Calculations on Co$_{6}$Fe$_{2}$NiY$_{3}$ (R-3m) with PET-OMat-S (machine-learned potential) (remark: without LO-TO splitting) yield a maximum zone-center phonon frequency (no LO-TO splitting) of 277 cm⁻¹. With SevenNet-0 (machine-learned potential), we obtain for Ti2CuAl2 (R3m) (remark: without LO-TO splitting) a maximum zone-center phonon frequency (no LO-TO splitting) of 287 cm⁻¹. Calculations on Al$_{5}$CuIrTa (P3m1) with PET-OMat-S (machine-learned potential) (remark: without LO-TO splitting) yield a maximum zone-center phonon frequency (no LO-TO splitting) of 394 cm⁻¹. With PET-OMat-S (machine-learned potential), we obtain for Ni$_{4}$PdSr (P-6m2) (remark: without LO-TO splitting) a maximum zone-center phonon frequency (no LO-TO splitting) of 261 cm⁻¹. With GFN1-xTB (tight binding), we obtain for Pb$_{4}$Se$_{2}$Te$_{3}$Zn (I4mm) (remark: without LO-TO splitting) a maximum zone-center phonon frequency (no LO-TO splitting) of 167 cm⁻¹. With SevenNet-l3i5 (machine-learned potential), we obtain for RuCu4Au4 (I4/mmm) (remark: doubtful: it relaxed to a cell whose proportions differ from the given one's by over 8%; without LO-TO splitting) a maximum zone-center phonon frequency (no LO-TO splitting) of 159 cm⁻¹. Calculations on Pb$_{5}$S$_{2}$Te$_{4}$Zn (Cm) with PET-OMat-S (machine-learned potential) (remark: without LO-TO splitting) yield a maximum zone-center phonon frequency (no LO-TO splitting) of 246 cm⁻¹. Calculations on Fe$_{5}$GaSn$_{2}$ (P4/mmm) with SevenNet-0 (machine-learned potential) (remark: without LO-TO splitting) yield a maximum zone-center phonon frequency (no LO-TO splitting) of 266 cm⁻¹. Calculations on Cs$_{3}$In$_{3}$P$_{2}$ (R-3m) with SevenNet-0 (machine-learned potential) (remark: doubtful: it relaxed to a cell whose proportions differ from the given one's by over 8%; without LO-TO splitting) yield a maximum zone-center phonon frequency (no LO-TO splitting) of 204 cm⁻¹. With vdW-DF-cx, we obtain for Cd$_{2}$Pb (Fm-3m) (on the lattice of Mg2Pb) (remark: without LO-TO splitting) a maximum zone-center phonon frequency (no LO-TO splitting) of 107 cm⁻¹. With PET-OMat-S (machine-learned potential), we obtain for YMnC (P42/mmc) (remark: not the ground state; without LO-TO splitting) a maximum zone-center phonon frequency (no LO-TO splitting) of 656 cm⁻¹. With DFT-PBEsol, we obtain for BaSeI (Immm) (remark: without LO-TO splitting) a maximum zone-center phonon frequency (no LO-TO splitting) of 279 cm⁻¹. Calculations on C$_{2}$Co$_{4}$IrRuSc$_{2}$ (I4/mmm) with PET-OMat-S (machine-learned potential) (remark: without LO-TO splitting) yield a maximum zone-center phonon frequency (no LO-TO splitting) of 791 cm⁻¹. Calculations on AuS$_{3}$SrY (C2/m) with MACE-MPA-0+D3(BJ) (machine-learned potential) (remark: without LO-TO splitting) yield a maximum zone-center phonon frequency (no LO-TO splitting) of 288 cm⁻¹. With SevenNet-l3i5 (machine-learned potential), we obtain for CuF$_{6}$Sn (I4/m) (remark: without LO-TO splitting) a maximum zone-center phonon frequency (no LO-TO splitting) of 566 cm⁻¹. With MACE-MPA-0 (machine-learned potential), we obtain for Au$_{3}$Ta$_{5}$ (P4/mmm) (remark: without LO-TO splitting) a maximum zone-center phonon frequency (no LO-TO splitting) of 129 cm⁻¹. With DFT-PBEsol, we obtain for GeNSr$_{2}$Zn (P2$_{1}$/m) (remark: without LO-TO splitting) a maximum zone-center phonon frequency (no LO-TO splitting) of 567 cm⁻¹. Calculations on C$_{14}$H$_{14}$N$_{4}$O$_{6}$ (P-1) (-1.5% uniaxial strain along [100]) with rVV10 (remark: without LO-TO splitting) yield a maximum zone-center phonon frequency (no LO-TO splitting) of 3320 cm⁻¹. With PET-OMAD-S+D3(BJ) (machine-learned potential), we obtain for C$_{4}$H$_{6}$Cl$_{10}$Si$_{4}$ (P-1) (at 2 GPa) (remark: without LO-TO splitting) a maximum zone-center phonon frequency (no LO-TO splitting) of 3004 cm⁻¹. With DFT-PBEsol, we obtain for LaNiTi (Pnma) (remark: without LO-TO splitting) a maximum zone-center phonon frequency (no LO-TO splitting) of 243 cm⁻¹. Calculations on CdCo2AsP (I4mm) with MACE-MPA-0 (machine-learned potential) (remark: without LO-TO splitting) yield a maximum zone-center phonon frequency (no LO-TO splitting) of 309 cm⁻¹. With GFN1-xTB (tight binding), we obtain for GeC (germanium carbide) (P6$_{3}$/mmc) (-2.4% uniaxial strain along [0001]) (remark: doubtful: it relaxed to a cell whose proportions differ from the given one's by over 8%; without LO-TO splitting) a maximum zone-center phonon frequency (no LO-TO splitting) of 808 cm⁻¹. With PET-OMat-S (machine-learned potential), we obtain for Zr2IrCo3Si4 (P-4m2) (remark: without LO-TO splitting) a maximum zone-center phonon frequency (no LO-TO splitting) of 472 cm⁻¹. With MACE-MPA-0 (machine-learned potential), we obtain for SSeSrZn (R3m) (remark: without LO-TO splitting) a maximum zone-center phonon frequency (no LO-TO splitting) of 231 cm⁻¹. Calculations on Al$_{3}$CoNi$_{3}$Pt (P4mm) with DFT-PBEsol (remark: without LO-TO splitting) yield a maximum zone-center phonon frequency (no LO-TO splitting) of 379 cm⁻¹. With PET-OMAD-S (machine-learned potential), we obtain for ordered Cd$_{0.2}$Mg$_{0.8}$Se$_{0.3}$S$_{0.1}$Te$_{0.6}$ (Pm) (remark: without LO-TO splitting) a maximum zone-center phonon frequency (no LO-TO splitting) of 327 cm⁻¹. With SevenNet-l3i5 (machine-learned potential), we obtain for HgGaSbSe (R3m) (remark: without LO-TO splitting) a maximum zone-center phonon frequency (no LO-TO splitting) of 195 cm⁻¹. With DFT-PBEsol, we obtain for AlInS$_{3}$ (P6$_{3}$/mmc) (+2% biaxial strain in the (10-10) plane) (remark: without LO-TO splitting) a maximum zone-center phonon frequency (no LO-TO splitting) of 452 cm⁻¹. Calculations on ordered Al$_{0.5}$In$_{0.5}$Se (R3m) with PET-OMAD-S (machine-learned potential) (remark: without LO-TO splitting) yield a maximum zone-center phonon frequency (no LO-TO splitting) of 339 cm⁻¹. With PET-MAD-S 1.6 (machine-learned potential), we obtain for C$_{4}$Ta$_{4}$Zr (I4/m) (remark: without LO-TO splitting) a maximum zone-center phonon frequency (no LO-TO splitting) of 632 cm⁻¹. Calculations on Br$_{5}$K$_{3}$Tl$_{2}$ (I4/mmm) with MACE-MPA-0 (machine-learned potential) (remark: without LO-TO splitting) yield a maximum zone-center phonon frequency (no LO-TO splitting) of 141 cm⁻¹. Calculations on BaCuGe$_{2}$Zn (I-4m2) with DFT-PBEsol (remark: without LO-TO splitting) yield a maximum zone-center phonon frequency (no LO-TO splitting) of 198 cm⁻¹.